Al4TeSe2S (space group P3m1), +2.25% shear strain between [1-100] and [11-20] / PBE+D3(BJ) / hole mass (harmonic mean over directions): 0.311 m_e / energy relative to the unstrained cell: 1.329 meV/atom / shear stress: 0.753 GPa
Hf2SnGeO8 (space group Immm, no. 71), biaxial ε∥ = +1%, (100) plane / r²SCAN / lattice constant a: 6.214 Å / lattice constant b: 6.725 Å / lattice constant c: 6.777 Å / density: 7.932 g/cm³ / mean distance to the nearest neighbour: 1.978 Å / shortest distance from Hf to its first shell of neighbours: 2.050 Å
KLaAsCl (space group R3m, no. 160) / PET-OMAD-S (machine-learned potential) / elastic constant C44: 14.29 GPa
Al2B2N3Sb (space group Amm2, no. 38) / RPBE / density of states within about 0.2 eV of the Fermi level: 0.165 states/eV per atom